PBEsol on HSE06 geometries run on hexagonal La2O3, complex formed by Ge substituting for La and a La vacancy (Ge_La–V_La), charge state -1, total spin 1/2, approximate point group C1 (remark: this charge is never the stable one) finished: N↑ − N↓ summed over all Ge atoms = 0.00 electrons, N↑ − N↓ summed over all La atoms = -0.01 electrons, N↑ − N↓ summed over all O atoms = 1.01 electrons
PBEsol on HSE06 geometries run on bixbyite In2O3 (Ia-3, #206), complex formed by Ge substituting for In and Zn substituting for In (Ge_In–Zn_In), q = +1, S = 1/2, 6-fold and 6-fold coordinated In sites with mean O–In distances of 2.18 and 2.19 Å, approximate C1 symmetry (remark: a lower, rearranged state exists) finished: N↑ − N↓ summed over all Ge atoms = 0.00 electrons, N↑ − N↓ summed over all In atoms = -0.01 electrons, N↑ − N↓ summed over all O atoms = 0.97 electrons, N↑ − N↓ summed over all Zn atoms = 0.05 electrons
r²SCAN on HSE06 geometries run on HfSiO4 (I41/amd), Ge on Hf's site, charge +1, spin 1/2, about C1 symmetry finished: N↑ − N↓ summed over all Ge atoms = 0.00 electrons, N↑ − N↓ summed over all Hf atoms = -0.02 electrons, N↑ − N↓ summed over all O atoms = 1.03 electrons, N↑ − N↓ summed over all Si atoms = -0.02 electrons
PBEsol on HSE06 geometries run on zinc-blende SiGe (F-43m), Pt on Si's site, an ordered alloy, charge +1, spin 1/2, about C3v symmetry (remark: sensitive to the k-mesh) finished: N↑ − N↓ summed over all Ge atoms = 0.49 electrons, N↑ − N↓ summed over all Pt atoms = 0.18 electrons, N↑ − N↓ summed over all Si atoms = 0.33 electrons
r²SCAN on HSE06 geometries run on beta-Si3N4 (P6_3/m, #176), complex formed by Ge substituting for Si and P substituting for Si (Ge_Si–P_Si), charge state 0, total spin 1/2, approximate point group C1 (remark: this charge is never the stable one) finished: N↑ − N↓ summed over all Ge atoms = 0.37 electrons, N↑ − N↓ summed over all N atoms = 0.46 electrons, N↑ − N↓ summed over all P atoms = 0.05 electrons, N↑ − N↓ summed over all Si atoms = 0.11 electrons
hybrid DFT (HSE06) run on c-Si, complex formed by a substitutional Ge atom and a substitutional Se atom (Ge_Si–Se_Si), q = +1, S = 1/2, approximately C_3v symmetry (remark: probably depends on the cell's size) finished: N↑ − N↓ summed over all Ge atoms = 0.14 electrons, N↑ − N↓ summed over all Se atoms = 0.03 electrons, N↑ − N↓ summed over all Si atoms = 0.83 electrons